Formula & Symmetry & System & Functional & Remark & Result \\
\hline
(001)-oriented Ce2S3 surface & Pnma, orthorhombic & 7.6 Å thick & MACE-MPA-0 (machine-learned potential) & - & surface formation energy 0.9 J/m² \\
Cs2GeAs2 & Ibam, orthorhombic & tellurium-for-arsenic substitution (Te_As), 1 of 12 replaced & r2SCAN+rVV10 & doubtful: it includes the strain energy of another functional's geometry & substitution energy -0.1 eV \\
Ca2ZrO4 & Pbam, orthorhombic & - & DFT (PBEsol) & doubtful & reciprocal of the direction-averaged inverse hole effective mass 1.630 mₑ \\
chalcopyrite CuGaTe2 & I-42d, tetragonal & zirconium-for-gallium substitution (Zr_Ga), 1 of 8 replaced & HSE06 hybrid DFT & - & computed ε(lowest unoccupied) − ε(highest occupied) 0.807 eV; cell spin magnetic moment 1 Bohr magnetons; largest atomic spin magnetic moment 0.603 Bohr magnetons \\
Ta4B3Sn & P6_3/mmc, hexagonal & neutral tantalum-site vacancy (V_Ta) (6-fold site), 48 atoms per supercell & r2SCAN meta-GGA & - & DOS within ~0.4 eV of EF 0.274 states/eV per atom \\
N5S5Cl & C2/c, monoclinic & iodine-for-chlorine substitution (I_Cl), 1 of 4 replaced & HSE06+D3(BJ) & - & computed largest energy gap near the Fermi level 1.691 eV; computed ε(lowest unoccupied) − ε(highest occupied) 1.691 eV \\
BaZnP2O7 & P-1 & Ga substituting for Zn, 1 in 4 & HSE06 hybrid DFT & - & lattice parameter a 5.400 angstrom; b lattice parameter 7.482 angstrom; c-axis lattice parameter 7.613 angstrom; average nearest-neighbor distance at the 5-coordinate dopant site 2.157 angstrom; relative variation of the volume per atom 1.142 % \\
LaYGa2 & P4/mmm & (110) surface, 15.3 Å film & optPBE-vdW & - & work function 3.4 eV \\
(010)-oriented IrRh2In3 surface & Cmmm, orthorhombic & 13.1 Å thick & r2SCAN+SOC & - & DOS within ~0.2 eV of EF 0.496 states/eV per atom \\
(010)-oriented PbHfO3 surface & P2_1/m, monoclinic & 10.3 Å thick & LAK & - & E_vac − E_CBM 2.2 eV \\
Pb3Sn2HgTe6 & Pm & Ga substituting for Pb (site 2 of 3), 1 in 6 & TASK & - & DOS within ~0.4 eV of EF 0.237 states/eV per atom \\
Sc6IrAs2 & P-62m, hexagonal & - & r2SCAN+D3(BJ)-ATM+SOC & doubtful: it includes the strain energy of another functional's geometry & ΔHf -1.0 eV atom⁻¹ \\
Ni5AgIn9 & P31m, trigonal & neutral indium-site vacancy (V_In) (next to 1 Ag, 6 In and 5 Ni), supercell size: 30 atoms, reference: pure elements & DFT-LDA & doubtful: it includes the strain energy of another functional's geometry & defect formation energy 1.9 eV \\
Sc2Pd3Al & P-3m1 & (10-10) surface, 7.8 Å film & r2SCAN meta-GGA & - & mean NN distance 2.631 angstrom; vertical distance between the film's topmost and bottommost nuclei 6.578 angstrom; closest atom–atom distance 2.546 angstrom \\
CaNiAsN & P4/nmm & Sr substituting for Ca, 1 in 8 & r2SCAN meta-GGA & - & DOS within ~0.4 eV of EF 0.371 states/eV per atom \\
CoCu6Al3 & P3m1 & Li substituting for Cu (site 5 of 6), 16.7% Li & HSE06 hybrid DFT & - & DOS within ~0.4 eV of EF 0.250 states/eV per atom; electron spin polarization in an energy window around EF -12.40 %; cell spin magnetic moment 1.519 Bohr magnetons; largest atomic spin magnetic moment 1.723 Bohr magnetons \\
Hf2ZrVN4 & R3m & (11-20) surface, 7.9 Å film & v2-sregTM & - & DOS within ~0.2 eV of EF 0.523 states/eV per atom \\
Pt3Cu2 & P4/m & - & DFT (PBEsol) & - & DOS within ~0.2 eV of EF 1.042 states/eV per atom; Voigt–Reuss–Hill shear modulus 66.65 GPa; Hill Young's modulus EH 182.9 GPa; second-order elastic constant C11 321.3 GPa; second-order elastic constant C12 202.6 GPa; second-order elastic constant C13 210.1 GPa \\
(001)-oriented CaLa4N4 surface & I4/m, tetragonal & 10.5 Å thick & r2SCAN meta-GGA & - & surface formation energy 0.5 J/m² \\
(110)-oriented Cs2Al2P2S surface & C2/m, monoclinic & 11.2 Å thick & r2SCAN+rVV10+SOC & doubtful: it includes the strain energy of another functional's geometry & surface formation energy 0.5 J/m² \\
(110)-oriented Ti2CO surface & I4_1/amd, tetragonal & 7.5 Å thick & vdW-DF2 & - & DOS within ~0.2 eV of EF 0.575 states/eV per atom \\
HfTiCu3 & P4/nmm, tetragonal & - & HSE06 hybrid DFT & doubtful: it includes the strain energy of another functional's geometry & ΔHf -0.1 eV atom⁻¹ \\
ZrS2I2 & C2/m & neutral I-on-S antisite (site 1 of 2), 30-atom cell & DFT-LDA & - & computed ε(lowest unoccupied) − ε(highest occupied) 0.271 eV \\
(110)-oriented Ba2CdP2 surface & Cmc2_1, orthorhombic & 12.9 Å thick & r2SCAN meta-GGA & - & surface formation energy 0.8 J/m² \\